DFT results

crystal; theory; In-Cl distance (centre to ligand) [Å]; In-P distance (centre to ligand) [Å]; intrinsic atomic orbital charge on the central In [e]; Bader charge on the central In [e]
gaseous InCl3(PMe3); PBE0-D3(BJ); 2.349; 2.584; 0.80; 1.54